Hf₂Ti₄CN₅ (P3m1)
functional: vdW-DF-cx
density of states within about 0.4 eV of the Fermi level: 0.365 states/eV per atom

lead oxide (PbO₂) (C2/m)
functional: DFT-LDA
density of states within about 0.4 eV of the Fermi level: 0.348 states/eV per atom

Ga4NP2As (Pmm2)
functional: GGA-PBEsol
density of states within about 0.4 eV of the Fermi level: 0.031 states/eV per atom
highest zone-centre vibration of the computed cell: 544.9 cm⁻¹

intermetallic ZrSc₇Bi₄ (I4̄2m)
functional: HSE
density of states within about 0.4 eV of the Fermi level: 0.619 states/eV per atom

zirconium titanium niobium nitride (ZrTiNbN₃) (I4mm)
functional: mBEEF
density of states within about 0.4 eV of the Fermi level: 0.425 states/eV per atom

La₃Y₃Zn₃Al₂Ga (Imm2)
functional: r²SCAN
density of states within about 0.4 eV of the Fermi level: 0.685 states/eV per atom
highest zone-centre vibration of the computed cell: 232.2 cm⁻¹
energy of mixing from LaYZnAl and LaYZnGa in the F-43m structure: -1.356 meV/atom

tantalum vanadium sulfide (TaVS₅) (P1̄)
functional: TASK
density of states within about 0.4 eV of the Fermi level: 0.423 states/eV per atom

calcium lanthanum iron carbide (Ca₃LaFe₄C₄) (I4mm)
functional: DFT-LDA
density of states within about 0.4 eV of the Fermi level: 0.736 states/eV per atom

Nb₄S₃Se₂Te₃ (P3m1)
functional: SCAN
density of states within about 0.4 eV of the Fermi level: 0.761 states/eV per atom

W₂Mo₂GeSi₇ (P4mm)
functional: r2SCAN+D3(BJ)-ATM
density of states within about 0.4 eV of the Fermi level: 0.096 states/eV per atom

La2Pd2ZnHgGa4 (C222)
functional: BEEF-vdW
density of states within about 0.4 eV of the Fermi level: 0.631 states/eV per atom

barium strontium lanthanum oxide (BaSr₂LaO₄) (Cm)
functional: r²SCAN
density of states within about 0.4 eV of the Fermi level: 0.220 states/eV per atom
highest zone-centre vibration of the computed cell: 367.6 cm⁻¹
energy of mixing from Ba3LaO4 and Sr3LaO4 in the C2/m structure: 2.270 meV/atom

Nb (Pm-3n)
functional: GGA-PBEsol
density of states within about 0.4 eV of the Fermi level: 1.371 states/eV per atom
highest zone-centre vibration of the computed cell: 226.8 cm⁻¹

CrSe2 (Pa-3)
functional: HISS
density of states within about 0.4 eV of the Fermi level: 0.173 states/eV per atom
spin polarisation near the Fermi level: 73.94 %
largest spin moment on one atom: 3.073 μB

intermetallic Y₆ZnAg (I4/mmm)
functional: optB86b-vdW
density of states within about 0.4 eV of the Fermi level: 1.310 states/eV per atom
energy of mixing from Y3Zn and Y3Ag in the P4/mmm structure: 1.111 meV/atom

Ti3MoNi2 (P4/mmm)
functional: AM05
density of states within about 0.4 eV of the Fermi level: 1.113 states/eV per atom

cobalt sulfide (CoS) (F4̄3m)
functional: r2SCAN+SOC
density of states within about 0.4 eV of the Fermi level: 1.020 states/eV per atom

primitive mixed CuAu Cu₂ZnSnSe₄
functional: rev-vdW-DF2
density of states within about 0.4 eV of the Fermi level: 0.231 states/eV per atom

ScInZr4N6 (C2/m)
functional: r2SCAN+SOC
density of states within about 0.4 eV of the Fermi level: 0.225 states/eV per atom

TiSnPt2Se8 (P2/m)
functional: rVV10
density of states within about 0.4 eV of the Fermi level: 0.325 states/eV per atom
shear modulus (Hill average): 21.13 GPa
Young's modulus (Hill average): 54.45 GPa
Poisson's ratio (Hill average): 0.289

intermetallic ScAgAl (Amm2)
functional: HSE
remark: doubtful: the cell's symmetry or starting geometry may have kept it from a lower structure
density of states within about 0.4 eV of the Fermi level: 0.503 states/eV per atom
highest zone-centre vibration of the computed cell: 305.5 cm⁻¹

AgGeSeS₂ (C2/m)
functional: optB88-vdW
density of states within about 0.4 eV of the Fermi level: 0.430 states/eV per atom

intermetallic Pd₉Mg₂Zn (P3̄m1)
functional: HSE
density of states within about 0.4 eV of the Fermi level: 0.633 states/eV per atom
highest zone-centre vibration of the computed cell: 248.6 cm⁻¹
energy of mixing from Pd3Zn and Pd3Mg in the Pm-3m structure: 0.934 meV/atom

intermetallic Zr₂MnRh (P4/mmm)
functional: OFR2
density of states within about 0.4 eV of the Fermi level: 0.453 states/eV per atom

CaFeOS (Cmc2₁), lattice parameters set to CaCoOS values
functional: DFT-LDA
density of states within about 0.4 eV of the Fermi level: 0.683 states/eV per atom
largest spin moment on one atom: 2.870 μB

intermetallic Sc₂HfIr₃ (P2/m)
functional: HSE
density of states within about 0.4 eV of the Fermi level: 0.226 states/eV per atom

Zr₆CB₅ (P4/mmm), lattice parameters set to Zr₆CN₅ values
functional: HSE
density of states within about 0.4 eV of the Fermi level: 0.380 states/eV per atom

AlSbO₂ (C2/m)
functional: TM
density of states within about 0.4 eV of the Fermi level: 0.161 states/eV per atom

intermetallic Ta₆NiPt (Pm3̄)
functional: BEEF-vdW
remark: doubtful: the average over energy may be far from the value at the Fermi level itself, and can even change the other way
density of states within about 0.4 eV of the Fermi level: 1.014 states/eV per atom

Hf₂ZrTe₅Se (Cm)
functional: rVV10
density of states within about 0.4 eV of the Fermi level: 0.287 states/eV per atom

Ti8Fe2ZnCd (I4/mmm)
functional: r2SCAN+rVV10
density of states within about 0.4 eV of the Fermi level: 0.698 states/eV per atom

intermetallic NbCo (P4/mmm)
functional: BEEF-vdW
density of states within about 0.4 eV of the Fermi level: 1.195 states/eV per atom
highest zone-centre vibration of the computed cell: 268.3 cm⁻¹